| crystal | space group | case | method | γ_surf [J/m^2] |
|---|---|---|---|---|
| PbCs4O3 | P2_1, #4 | (100) surface, terminated by Cs over Cs and O | r2SCAN+rVV10 | 0.3 |
| Pt4La3 | R-3, #148 | (10-11) surface, terminated by half a layer of Pt over Pt and La | DFT-r2SCAN | 1.2 |
| Mg2Ga2SeS4 | P-3m1 | (0001) surface, ending in S over Ga | r2SCAN+rVV10 | 0.1 |
| SnAu3Sb2 | I4/mmm, #139 | (101) surface, terminated by half a layer of Sn over Au | DFT-r2SCAN | 0.7 |
| indium sulphide | R-3c, #167 | (10-11) surface, terminated by S over In | DFT-r2SCAN | 0.5 |
| Ca3PI3 | I4_132, #214 | (310) surface, terminated by half a layer of Ca2P2I2 over Ca | r2SCAN+rVV10 | 0.5 |
| FeB-type YNi | Pnma | (100) surface, ending in Y over Ni | DFT-r2SCAN | 1.4 |
| CuSbSe | Pnma, #62 | (201) surface, terminated by Cu over Sb | DFT-r2SCAN | 0.4 |
| NiNa3H5 | Cmcm, #63 | (111) surface, terminated by Na over Na and 2 H | DFT-r2SCAN | 0.4 |
| silver zinc tin sulfide | I-42m, #121 | (001) surface, terminated by half a layer of Ag over 2 S | DFT-r2SCAN | 0.4 |
| C12H8Br2FeN4 | Pnnm, #58 | (010) surface, terminated by N over H | r2SCAN+rVV10 | 0.1 |
| Nb3As | P4_2/n, #86 | (100) surface, terminated by Nb over As | DFT-r2SCAN | 2.2 |
| nickel selenate | Cmcm, #63 | (112) surface, terminated by O over O | r2SCAN+U | 0.6 |
| Hf2ON2 | I4/mmm, #139 | (100) surface, terminated by Hf2ON2 over Hf2ON2 | DFT-r2SCAN | 1.3 |
| RhSr2O3 | Immm, #71 | (001) surface, terminated by O over Sr | DFT-r2SCAN | 0.8 |
| E-type gadolinium pyrosilicate | Pnma, #62 | (010) surface, terminated by Gd over 2 O | DFT-r2SCAN | 1.5 |
| Cr2GeS4 | Fd-3m, #227 | (110) surface, terminated by half a layer of Cr over S | DFT-r2SCAN | 0.6 |
| Al5Ir2 | P6_3/mmc, #194 | (0001) surface, terminated by half a layer of Al over 3 Al | DFT-r2SCAN | 1.5 |
| Ta3YN6 | P2_1/m, #11 | (10-3) surface, terminated by N over N and N | DFT-r2SCAN | 1.1 |
| RbPSe6 | Pca21 | (010) surface, ending in Se over Se and 2 Se | r2SCAN+rVV10 | 0.2 |
| C15 LaRh2 | Fd-3m | (111) surface, ending in half a plane of Rh over La | DFT-r2SCAN | 1.6 |
| PtRhNb2 | I4/mmm, #139 | (101) surface, terminated by half a layer of Rh over Nb | DFT-r2SCAN | 2.7 |
| BaSeF | C2/m | (111) surface, ending in Se over F | r2SCAN+rVV10 | 0.5 |
| GdBa2Cl7 | P2_1/c, #14 | (010) surface, terminated by Cl over Ba | r2SCAN+rVV10 | 0.5 |